Simulation summary

Compound & Case & Method & Remark & Result \\
\hline
polar orthorhombic (Pca21) ZrO₂ with La on 12.5% of the cation sites and compensating vacancies on 3.12% of the O sites & stress-free, one Zr₂₈La₄O₆₂ SQS, monodomain, 1 = long axis, 3 = polarization direction with fluorite as the nonpolar reference & r²SCAN & not checked against measurements; the polar phase is strongly distorted; functionals disagree widely & piezoelectric constant d33 -0.5 pm/V; piezoelectric constant d33,f of a clamped film (along c) -1.40 pm/V \\
wurtzite AlN with Ga on 12.5% of the cation sites and Y on 12.5% of the cation sites & stress-free, one quasi-random Al36Ga6Y6N48 cell, single domain & r²SCAN & the same calculation in r2SCAN+rVV10 missed its lab check & piezoelectric constant d33 7.8 pm/V; piezoelectric constant d31 -3.3 pm/V; piezoelectric constant d15 -3.9 pm/V; piezoelectric constant d33,f of a clamped film (along c) 5.24 pm/V \\
wurtzite AlN with Hf on 4.17% of the cation sites and C on 4.17% of the anion sites & fully relaxed, single Al₄₆Hf₂C₂N₄₆ SQS, single domain & r2SCAN+rVV10 & this method missed its lab check & piezoelectric constant d33 7.2 pm/V; piezoelectric constant d31 -2.7 pm/V; piezoelectric constant d15 -2.3 pm/V; piezoelectric constant d33,f of a clamped film (along c) 5.53 pm/V \\
lanthanum-doped wurtzite AlN (25% of cation sites) & fully relaxed, single Al₃₆La₁₂N₄₈ SQS, single domain & GGA-PBEsol & the same calculation in r2SCAN+rVV10 missed its lab check & piezoelectric constant d33 8.4 pm/V; piezoelectric constant d31 -4.6 pm/V; piezoelectric constant d15 -10.5 pm/V; piezoelectric constant d33,f of a clamped film (along c) 4.86 pm/V \\